DFT results

We ran r²SCAN+rVV10 on a (2-1-13) slab of rhombohedral Al3 O6 Rh1 in R3 (remark: may be polar) and found that its surface energy σ is 2.37 J/m^2. We ran r²SCAN on a (100) slab of cubic Al1 Ni1 Sb1 in F-43m (spin-paired calculation) and found that its surface energy σ is 1.09 J/m^2.